{"formula": "Fe4Pt4NiPd3", "sg": "P1", "xc": "DFT-r2SCAN", "remark": "doubtful: it includes the strain energy of another functional's geometry", "excess enthalpy over a mechanical mixture of Cm FePtNi and Cm FePtPd [meV/atom]": 24.13}